Calculated properties

Task: estimate the r²SCAN result for Ag3CeF7 (space group Cm, #8).
Answer: hydrostatic bulk modulus 34.8 GPa

Task: estimate the r²SCAN result for FeSc3B7 (space group Cmcm, #63).
Answer: hydrostatic bulk modulus 199 GPa